Relaxed structures from a DFT study of La on Hf's site next to Ti on Hf's site in HfSiO4 (I41/amd)

They can include metastable forms, forms that only their symmetry keeps from distorting, and reference structures, such as a clean host or a free molecule. Many lattices were held, and may come from another functional. Learned potentials proposed many of the starting structures, and made any amorphous part.

A supercell with the defect (28 Hf, 1 La, 120 O, 30 Si and 1 Ti atoms, charge +1, net moment 2 μB), relaxed in HSE06:
180
Lattice="9.8718 3.2906 8.9562 3.2906 -9.8718 -8.9562 -3.2906 9.8718 -8.9562" pbc="T T T"
O -0.029 0.443 -16.736
Si -0.003 1.636 -15.631
O 1.226 -1.635 -15.265
O 1.218 1.64 -14.573
Hf 3.294 1.628 -14.145
O 3.305 -0.451 -13.748
O -0.021 3.703 -13.098
Si 3.309 -1.666 -12.676
Hf -0.008 1.629 -12.671
O 2.082 -5.024 -12.261
O 2.083 1.625 -12.267
O 4.519 1.64 -12.275
O 2.096 -1.682 -11.593
O 4.519 -1.633 -11.591
Si 3.305 -5.029 -11.182
Si 3.301 1.627 -11.195
Hf -0.017 4.899 -11.195
O -0.006 0.411 -10.79
O 6.586 0.484 -10.796
O -0.016 2.833 -10.794
O 6.553 2.893 -10.8
O 3.275 -6.222 -10.051
O 3.312 -3.788 -10.121
O 3.31 0.405 -10.12
O 3.3 2.846 -10.123
Hf 3.253 -1.692 -9.714
Si -0.012 1.624 -9.716
Si 6.59 1.699 -9.707
Hf 3.267 4.934 -9.696
Ti 3.361 -8.235 -9.487
O 1.21 -1.672 -9.291
O 5.408 -1.693 -9.281
O -1.217 4.896 -9.284
O 1.216 4.899 -9.277
O 5.419 4.949 -9.281
O 1.211 1.626 -8.656
O 5.378 1.658 -8.641
O 7.804 1.661 -8.634
O -1.204 8.207 -8.608
O 5.343 -5.012 -8.544
Hf 3.259 -4.96 -8.196
Si 6.655 -1.646 -8.185
Hf 3.301 1.625 -8.247
Si -0.003 4.916 -8.205
Si 6.682 4.944 -8.243
O 3.239 -7.038 -7.77
O 3.301 -2.886 -7.827
O 3.324 -0.473 -7.828
O 3.3 3.716 -7.831
O 3.294 6.15 -7.843
O 6.653 3.731 -7.162
O 6.66 6.151 -7.154
O 6.624 -2.869 -7.13
O 6.566 -0.425 -7.135
O 0.004 3.707 -7.123
O -0.02 6.131 -7.126
Hf 0.017 1.629 -6.767
Si 3.295 4.939 -6.772
Hf 6.567 -4.949 -6.661
Si 3.304 -1.68 -6.731
Hf 6.596 1.658 -6.731
Hf 0.004 8.207 -6.706
O 2.084 1.625 -6.404
O 4.522 1.629 -6.37
O 2.065 -4.944 -6.305
O 4.489 -4.949 -6.279
O 8.673 1.643 -6.31
O 2.081 8.192 -6.283
O 4.506 8.184 -6.29
O 2.075 -1.709 -5.671
O 4.519 -1.697 -5.656
O 2.074 4.977 -5.695
O 4.519 4.964 -5.703
O 8.653 -1.608 -5.646
O 8.662 4.919 -5.6
Si 3.291 1.608 -5.32
Si 3.27 -4.949 -5.213
Hf 6.579 -1.63 -5.213
Si 9.888 1.646 -5.229
Hf -0.012 4.921 -5.228
Hf 6.597 4.941 -5.239
Si 3.296 8.199 -5.212
O 0.088 0.409 -4.876
O 6.576 -6.153 -4.778
O 6.57 -3.722 -4.8
O 6.597 0.444 -4.827
O 0.01 2.835 -4.831
O 6.586 2.868 -4.835
O 0.006 6.987 -4.796
O 6.585 7.013 -4.821
O 3.251 0.36 -4.305
O 3.256 2.908 -4.348
O 9.763 -3.677 -4.154
O 9.907 0.429 -4.153
O 3.304 9.448 -4.158
O 3.266 -3.74 -4.132
O 9.899 2.856 -4.148
O 3.296 7.008 -4.079
Hf 3.286 4.899 -3.888
Si -0.116 1.595 -3.814
Si 6.538 -4.931 -3.721
Hf 3.29 -1.67 -3.736
Hf 9.867 -1.624 -3.73
Si 6.641 1.657 -3.742
Si 6.581 8.223 -3.737
O 5.343 4.986 -3.358
O 1.209 -1.61 -3.321
O 5.371 -1.647 -3.332
O 7.793 -1.624 -3.317
O 1.219 4.887 -3.337
O 7.772 4.93 -3.315
O 7.87 1.651 -2.686
O 5.362 8.239 -2.659
O 5.341 -4.945 -2.636
O 7.749 -4.937 -2.633
O 5.488 1.666 -2.619
O 7.78 8.219 -2.644
O 0.736 1.673 -2.46
Hf 3.318 8.36 -2.264
Hf 9.742 -4.895 -2.213
Si 6.574 -1.635 -2.238
Hf 9.881 1.636 -2.247
La 3.184 1.686 -2.243
Si 6.543 4.95 -2.25
O 3.297 -0.587 -1.86
O 3.324 4.099 -1.923
O 3.289 -2.964 -1.793
O 9.867 -2.857 -1.818
O 9.875 -0.437 -1.834
O 3.047 6.462 -1.452
O 6.579 -2.861 -1.171
O 6.551 3.744 -1.155
O 6.532 6.166 -1.164
O 6.596 10.354 -1.159
O 6.572 -0.431 -1.143
Si 3.297 -1.737 -0.737
Si 9.862 -1.637 -0.743
Hf 6.568 1.656 -0.747
Hf 6.601 8.252 -0.748
Si 3.249 5.043 -0.639
O 11.189 -4.925 -0.408
O 8.65 1.63 -0.349
O 4.543 8.332 -0.328
O 4.512 1.682 -0.192
O 1.94 1.664 -0.121
O 8.65 -1.649 0.337
O 11.075 -1.632 0.335
O 8.651 4.931 0.326
O 4.506 -1.684 0.354
O 4.49 4.962 0.377
Hf 6.576 -1.637 0.745
Si 9.854 1.625 0.737
Hf 6.577 4.943 0.738
Hf 6.594 11.519 0.746
Si 3.277 1.646 0.837
O 6.592 0.429 1.185
O 6.617 2.876 1.167
O 6.568 7.021 1.158
O 6.614 9.448 1.155
O 9.851 0.417 1.823
O 9.864 2.844 1.804
O 3.291 0.414 1.885
O 3.282 2.857 1.911
Hf 9.867 -1.652 2.235
Si 6.595 1.66 2.243
Si 6.584 8.237 2.238
O 5.364 4.925 2.652
O 7.808 4.981 2.662
O 5.388 1.679 3.339
O 7.805 1.66 3.336
O 7.792 8.214 3.329
Hf 9.892 1.623 3.72
Si 6.577 5.009 3.71
O 9.865 -0.433 4.146
O 6.59 3.763 4.791
Hf 6.599 1.654 5.211
O 8.661 1.698 5.654
O 8.309 4.665 5.888
Si 9.881 1.723 6.738
O 9.871 2.927 7.856
